DFT results

crystal & case & theory & remark & initial-state contribution to the Zn 1s binding energy shift from the average over Zn atoms in the defect-free film [eV] & ΔE$_{B}$(Zn 1s, initial state) with respect to the same site in the defect-free cell [eV] \\
\hline
amorphous indium zinc oxide with an atomic In:Zn ratio of 1:3 & Zn atom (bonded to 4 O; 2.24 Å from the defect) at interstitial H (charge -1; as a hydroxyl; nearest metals Zn at 2.2 Å, Zn at 2.4 Å, Zn at 2.5 Å, Zn at 2.5 Å and Zn at 2.6 Å) & r²SCAN & not checked against measurements; a learned potential made the glass; it may ionize in a larger cell; metals trap two of the electrons, and in HSE06 such forms are almost never as stable as charge +1; without the cell's charged background, about 0.2 eV higher per unit of positive charge; with the core hole its sign may differ & 0.41 & 0.22 \\
amorphous gallium zinc oxide with an atomic Ga:Zn ratio of 1:5 & Zn atom (bonded to 4 O; 3.74 Å from the defect) at an O vacancy with one H 2.1 Å away (charge -1; as H on metal; the missing O was bonded to 1 Ga and 2 Zn; the metals nearest to the vacant site are Ga at 1.4 Å, Zn at 1.7 Å, Zn at 1.7 Å, Zn at 2.9 Å and Ga at 3.2 Å) & r²SCAN & not checked against measurements; a learned potential made the glass; metals trap two of the electrons, and in HSE06 such forms are almost never as stable as charge +1; without the cell's charged background, about 0.2 eV higher per unit of positive charge; with the core hole its sign may differ & 0.11 & -0.04 \\
amorphous indium zinc oxide with an atomic In:Zn ratio of 1:2 & Zn atom (bonded to 4 O; 2.88 Å from the defect) at an O vacancy holding two H (charge +2; as one H on metal and a hydroxyl; the missing O was bonded to 1 In and 3 Zn; nearest metals Zn at 1.9 Å, Zn at 2.0 Å, In at 2.2 Å, Zn at 2.2 Å and Zn at 2.8 Å) & r²SCAN & not checked against measurements; a learned potential made the glass; without the cell's charged background, about 0.2 eV higher per unit of positive charge; with the core hole its sign may differ & 0.21 & -0.07 \\
amorphous gallium zinc oxide with an atomic Ga:Zn ratio of 2:1 & Zn atom (bonded to 4 O; 3.93 Å from the defect) at an O vacancy (charge 0; the missing O was bonded to 2 Ga and 1 Zn; nearest metals Ga at 1.4 Å, Ga at 1.7 Å, Zn at 2.3 Å, Ga at 3.1 Å and Ga at 3.1 Å) & r²SCAN & not checked against measurements; a learned potential made the glass; with the core hole its sign may differ & -0.58 & 0.01 \\
amorphous Ga-Zn oxide (Ga:Zn = 1:1) & Zn atom (bonded to 4 O; 2.94 Å from the defect) at an O vacancy holding one H (charge +1; as H on metal; the missing O was bonded to 1 Ga and 3 Zn; nearest metals Zn at 1.7 Å, Zn at 2.0 Å, Ga at 2.1 Å, Zn at 2.9 Å and Ga at 3.4 Å) & r²SCAN & not checked against measurements; a learned potential made the glass; without the cell's charged background, about 0.2 eV higher per unit of positive charge; with the core hole its sign may differ & 0.51 & 0.27 \\
amorphous In-Ga-Zn oxide (In:Ga:Zn = 1:1:4) & Zn atom (bonded to 5 O; 3.68 Å from the defect) at an O vacancy holding two H (charge +2; as one H on metal and a hydroxyl; the missing O was bonded to 1 In, 1 Ga and 2 Zn; nearest metals Ga at 1.9 Å, Zn at 2.0 Å, In at 2.6 Å, Ga at 3.3 Å and Zn at 3.5 Å) & r²SCAN & not checked against measurements; a learned potential made the glass; the structure isn't a minimum in HSE06; without the cell's charged background, about 0.2 eV higher per unit of positive charge; with the core hole its sign may differ & 0.16 & 0.21 \\
amorphous In-Zn oxide (In:Zn = 2:1) & Zn atom (bonded to 4 O; 3.23 Å from the defect) at interstitial H (charge -1; as a hydroxyl; nearest metals In at 2.4 Å, In at 2.7 Å, In at 2.7 Å, In at 2.8 Å and Zn at 2.8 Å) & r²SCAN & not checked against measurements; a learned potential made the glass; the structure isn't a minimum in HSE06; it may ionize in a larger cell; metals trap two of the electrons, and in HSE06 such forms are almost never as stable as charge +1; without the cell's charged background, about 0.2 eV higher per unit of positive charge; with the core hole its sign may differ & -0.12 & 0.03 \\
amorphous indium zinc oxide with an atomic In:Zn ratio of 1:5 & Zn atom (bonded to 4 O; 3.38 Å from the defect) at interstitial H (charge -1; as H on metal; nearest metals Zn at 1.6 Å, In at 1.9 Å, Zn at 2.2 Å, Zn at 3.1 Å and In at 3.2 Å) & r²SCAN & not checked against measurements; a learned potential made the glass; usually not the lowest form at this charge; includes a lasting rearrangement of the glass; without the cell's charged background, about 0.2 eV higher per unit of positive charge; with the core hole its sign may differ & 0.30 & 0.19 \\
amorphous InGaZnO4 of low density (4.75 g/cm³) & Zn atom (neighbours O at 1.86, 1.93 and 1.96 Å; nearest metal In at 2.98 Å; 3.28 Å from the defect) at interstitial H (charge +1; as a hydroxyl; nearest metals Ga at 2.4 Å, Zn at 2.6 Å, In at 2.7 Å, Ga at 3.2 Å and Zn at 3.3 Å) & r²SCAN & not checked against measurements; a learned potential made the glass; includes a lasting rearrangement of the glass; without the cell's charged background, about 0.2 eV higher per unit of positive charge; with the core hole its sign may differ & 0.67 & 1.17 \\
non-crystalline In–Ga–Zn oxide with [In]:[Ga]:[Zn] = 1:3:6 & Zn atom (bonded to 4 O; 2.29 Å from the defect) at an O vacancy with one H 4.2 Å away (charge -1; as H on metal; the missing O was bonded to 1 Ga and 3 Zn; the metals nearest to the vacant site are Zn at 1.4 Å, Zn at 1.4 Å, Zn at 1.6 Å, Zn at 3.4 Å and Zn at 3.4 Å) & r²SCAN & not checked against measurements; a learned potential made the glass; metals trap two of the electrons, and in HSE06 such forms are almost never as stable as charge +1; without the cell's charged background, about 0.2 eV higher per unit of positive charge; with the core hole its sign may differ & -0.32 & -0.46 \\
non-crystalline In–Ga–Zn oxide with [In]:[Ga]:[Zn] = 1:2:1 & Zn atom (bonded to 4 O; 3.91 Å from the defect) at interstitial H (charge -1; as H on metal; nearest metals Ga at 1.6 Å, Ga at 1.8 Å, Ga at 2.8 Å, In at 3.0 Å and Ga at 3.2 Å) & r²SCAN & not checked against measurements; a learned potential made the glass; usually not the lowest form at this charge; without the cell's charged background, about 0.2 eV higher per unit of positive charge; with the core hole its sign may differ & -0.65 & 0.03 \\
amorphous Ga-Zn oxide (Ga:Zn = 1:2) & Zn atom (with a share of the trapped electrons; neighbours O at 1.98, 2.12 and 2.34 Å; nearest metal Zn at 2.40 Å; 3.78 Å from the defect) at interstitial H (charge -1; as a hydroxyl; nearest metals Ga at 2.4 Å, Ga at 2.5 Å, Zn at 2.8 Å, Ga at 2.8 Å and Zn at 3.3 Å) & r²SCAN & not checked against measurements; a learned potential made the glass; it may ionize in a larger cell; metals trap two of the electrons, and in HSE06 such forms are almost never as stable as charge +1; includes a lasting rearrangement of the glass; without the cell's charged background, about 0.2 eV higher per unit of positive charge; with the core hole its sign may differ & 0.42 & 0.46 \\